A Zn atom (bonded to 4 O at 1.89 to 2.05 Å) in amorphous Ga-Zn oxide (Ga:Zn = 1:2) (defect-free, quenched sample 5) was studied in HSE06 on r2SCAN geometries (remark: such values missed their lab check; a learned potential made the glass), where its zinc-67 quadrupolar coupling C_Q equals -22.9 MHz.
Rh<sub>Hf</sub> in t-hafnia was studied in r2SCAN, where its Rh–O nearest-neighbour bond length for charge 0 equals 1.95 Å, its Rh displacement from the ideal lattice site, charge state 0 equals 0.33 Å, its Rh–O nearest-neighbour bond length for charge -1 equals 2.01 Å, its Rh displacement from the ideal lattice site, charge state -1 equals 0.35 Å, its Rh–O nearest-neighbour bond length for charge -2 equals 2.21 Å and its Rh displacement from the ideal lattice site, charge state -2 equals 0.02 Å.
Within rev-vdW-DF2, CH3C(CH2)NH2 adsorbed on Al/Cu-terminated η2-CuAl(001) (axes b < c < a) (remark: this method missed its lab check on binding energies) is found to have a free energy of adsorption with harmonic vibrational contributions at 200 °C and 10 Pa of -0.54 eV, a free energy of adsorption with harmonic vibrational contributions at 300 °C and 10 Pa of -0.24 eV and a free energy of adsorption with harmonic vibrational contributions at 400 °C and 10 Pa of 0.05 eV.
magnesium-doped InSb (F-43m) with a dopant concentration of 4.5×10²⁰ atoms/cm³ (3.12% of the indium replaced) (periodic array of neutral dopants, at the undoped r2SCAN+rVV10 lattice, no spin-orbit coupling) was studied in TASK on r2SCAN geometries (remark: not checked against measurements), where its depth of the Fermi level below the VBM (pristine host, same hole density, compensating jellium) equals 0.210 eV.
Within optB88-vdW//rev-vdW-DF2, SiHCl2 adsorbed on Ru/Si-terminated CsCl-type RuSi(110) precovered with 3.1 PF3 per nm² (0.97 nm² cell) (remark: the same calculation in rev-vdW-DF2 missed its lab check on clean surfaces) is found to have a formation energy referenced to gas-phase HCl, SiH<sub>4</sub> and H<sub>2</sub> of -2.92 eV and an adsorption energy relative to that on the clean surface (positive = destabilized) of 0.13 eV.
Within HSE06, the (Zr<sub>La</sub>–Si<sub>La</sub>) defect complex in hexagonal lanthana (charge +1, spin 1/2, about Cs symmetry, nucleus: O with 1 Zr at 2.04 Å and 3 La at 2.42 to 2.47 Å, 2.04 Å from the atom with the most spin, mean of 2 alike) (remark: this charge is never the stable one) is found to have an oxygen-17 hyperfine interaction tensor eigenvalue closest to zero of 1.48 MHz, a principal component of A(¹⁷O) with the second-largest magnitude of 1.63 MHz, a largest-magnitude principal value of the ¹⁷O hyperfine tensor of -12.0 MHz and a core correction A<sub>1c</sub> to the ¹⁷O Fermi-contact hyperfine coupling of 2.54 MHz.
Within LDA on r2SCAN+rVV10 geometries, a slab model of the orthorhombic Pca21 ZrO<sub>2</sub> (100) surface (free-standing, 6 cation layers) (polar axis c, 1×2 cell, bare, doped with 1 Ca for Zr and 1 O vacancy per 51 Å² cell, dopants in the outermost cation layer) (remark: not checked against measurements; the doped film is only metastable) is found to have a Ca solution energy with rock-salt CaO as the Ca source and monoclinic ZrO<sub>2</sub> as the sink of -0.457 eV per Ca and a vacuum-level step change ΔΔE_vac (doped minus undoped, dopant side minus opposite side) of -0.67 eV.
α-PbO<sub>2</sub>-structured TiO<sub>2</sub> with 1 Zn_Ti and 2 Ta_Ti substitutions in 16 formula units (lowest arrangement found, stress-free) was studied in HSE06 on r2SCAN+rVV10 geometries (remark: the same calculation in r2SCAN+rVV10 missed its lab check; the rutile cell can't hold a distortion that may lower it; these methods wrongly put other TiO2 phases below rutile; the α-PbO2-type cell's phonons weren't tested), where its energy relative to rutile equals -10.8 meV per formula unit.
Within rev-vdW-DF2, an ordered monolayer of the phosphonic acid C4H11O3P (R-PO(OH)2 → RPO3H* + ½ H2, R = butyl) on bare (10-10)-oriented ruthenium surface (4.36 molecules per nm², 1 per cell) (remark: this kind of calculation missed its lab check) is found to have a film thickness from the topmost atom of the uncoated substrate to the topmost atom of the monolayer, ignoring hydrogen of 7.5 Å.
A C atom (in C8H19HfN2O2; bonded to 2 H, N and C; one of 2 alike) of the adsorbed product of the step O-Hf(NEtMe)3* + AcOH → O-Hf(NEtMe)2(OAc)* + HNEtMe (earlier: Hf(NEtMe)4 binds at O-H and loses NEtMe as HNEtMe) on (101) face of alpha-cristobalite SiO<sub>2</sub> carrying 4.9 hydroxyls per square nanometre as single silanols (coverage 0.61 per nm²) was studied in r2SCAN ΔSCF on r2SCAN+rVV10 geometries (remark: its lab check passed, but had no case like this; the product may have lower forms), where its C 1s binding energy (referenced to the vacuum level of the adsorbate-free surface, calibrated to one measured line) equals 290.56 eV.
Within optB88-vdW//rev-vdW-DF2, the decomposition of NH<sub>3</sub>* to NH<sub>2</sub>* + H* over Al/Co-terminated CoAl(110) in the presence of coadsorbed Al(CH<sub>3</sub>) (6.6 nm⁻²) (0.91 nm² cell) (remark: the same calculation in rev-vdW-DF2 missed its lab check on clean surfaces' barriers; the layer rearranges into a higher form than its reference, and a lower one may exist) is found to have a reaction barrier measured from the adsorbed reactant of 1.25 eV, a reverse barrier referenced to the products adsorbed separately of 1.16 eV, an apparent activation energy relative to the gas-phase reactant of 0.85 eV and a TS energy shift, covered minus clean surface, gas-referenced of 0.82 eV.
Within r2SCAN+rVV10, an α-In2Se3-type monolayer of Ga2O3 (uniform polarization reversal at fixed lattice) (remark: not checked against measurements) is found to have an energy barrier for polarization switching of 83.65 meV per 5-atom cell.